Simulation summary

[DFT (PBE)] Ca2Si3B (R32): ρ_calc = 2.586 g/cm3, mean nearest-neighbour (NN) spacing = 2.364 angstrom, unit-cell edge length a = 8.588 angstrom, c = 10.57 angstrom, avg. distance from B to its 3 NNs = 2.050 angstrom
[DFT-LDA] Ta2NbC3 (10-10) (P-3m1), 5.4 Å thick layer: workfunction = 4.32 eV
[vdW-DF-cx] 1T-TiSe2, Vac_Se (q = 0), 27-atom simulation cell, Se-rich chemical potentials: ΔE_f = 2.61 eV
[DFT (PBEsol)] MgCdZn2Se2S2 (Cm): ρ_calc = 4.426 g/cm3, mean nearest-neighbour (NN) spacing = 2.395 angstrom, unit-cell edge length a = 14.77 angstrom, lattice parameter b = 4.029 angstrom, c = 6.972 angstrom, conventional-cell β = 117.7 degrees
[revPBE+D3(BJ)] Ga2TeSe (R3m), atomically thin sheet, 3-layer stack (remark: doubtful): EA = 3.69 eV
[DFT (PBEsol)] wurtzite AlP (P63mc), (10-10) surface, 13.4 Å film: theoretical minimum direct energy gap = 1.813 eV; vs measured: bulk AlP (zincblende, F-43m): smallest direct gap = 3.62 eV (298 K)
[MACE-MPA-0 (machine-learned potential)] Ga5P4As (Imm2) (remark: without LO-TO splitting): highest phonon wavenumber at q = 0 (without LO–TO splitting) = 359 cm^-1
[rev-vdW-DF2] WMoSe2Te2 (P3m1), neutral W-on-Se antisite (next to 3 Mo), 24-atom cell, from the pure elements: ΔE_f = 5.22 eV
[r2SCAN meta-GGA] NbMoS4 (P-6m2), Sb_S (next to 3 Nb), 6.25% Sb substitution (remark: doubtful: the average over energy may be far from the value at the Fermi level itself, and can even change the other way): N(E) within ~0.4 eV of E_F = 0.334 states/eV per atom
[DFT (PBE)] SrNi2Ge2 (I4/mmm): volume = 18.2 Å3/atom
[PBE0@PBE] Pd3P2S8 (P-3m1), atomically thin sheet, 1L: theoretical minimum direct energy gap = 3.711 eV
[DFT (PBEsol)] Pd4Co2Si3 (010) (Amm2), 10.3 Å thick layer: mean nearest-neighbour (NN) spacing = 2.332 angstrom, geometric slab thickness excluding atomic radii = 9.150 angstrom, shortest interatomic distance = 2.260 angstrom
[DFT (PBEsol)] MnS (R-3m): unit-cell edge length a = 3.576 angstrom, c = 8.654 angstrom
[DFT (PBE)] Li2TaNbO6 (R3), neutral Ta-on-Li antisite (site 1 of 2), 40-atom cell: mean outward displacement of first-shell atoms from the defect site = -0.128 angstrom, maximum atomic displacement in the host lattice = 0.332 angstrom
[DFT (PBE)] Ti2MoIrSi4 (Pm), Ir_Mo (q = 0), 32-atom simulation cell: mean outward displacement of first-shell atoms from the defect site = -0.054 angstrom, maximum atomic displacement in the host lattice = 0.195 angstrom
[PBE+D3(BJ)] zinc-blende GaAs (110), 22.4 Å thick layer: ionization potential (IP) = 4.73 eV; vs measured: ionisation energy = 5.4 eV (single crystal, (110) face, cleaved surface, photoelectric yield spectra)
[r2SCAN meta-GGA] Ca2In2O5 (Ima2), Ge substituting for In (4-fold site), 1 in 8: substitution energy = 0.61 eV
[r2SCAN meta-GGA] Cs2PtC2 (P-3m1), (11-20) surface, 11.5 Å film: ionization potential (IP) = 1.81 eV
[RPBE] CoPd2Ni (Pmm2), (110) surface, 10.6 Å film: workfunction = 4.82 eV
[rev-vdW-DF2] CdCl2-type CoCl2 (R-3m), sheet, 2 layers: maximum spin magnetic moment on a single atom = 2.482 Bohr magnetons
[DFT (PBEsol)] WRuO4 (P-42_1m), F_O (next to 2 Ru and 1 W), 1 in every 16 substituted: N(E) within ~0.4 eV of E_F = 0.326 states/eV per atom
[r2SCAN meta-GGA] InGaPAs (P3m1) (remark: doubtful: it includes the strain energy of another functional's geometry): E_f = -0.40 eV atom⁻¹
[DFT-LDA] HfSiN2O (Cc): volume = 14.8 Å3/atom
[SevenNet-l3i5 (machine-learned potential)] Ru4Co3 (R-3m): volume = 12.7 Å3/atom